Computed values

Al-site Ru at the symmetric tilt grain boundary with (112) boundary plane and [11̄0] tilt axis in θ-CuAl₂, 0.83 nm² per solute atom by GGA-PBEsol (remark: not checked against measurements; a lower, rearranged form isn't counted) → min E_seg vs. substitutional solute in bulk CuAl₂ (E_seg < 0: segregation favored) -1.12 eV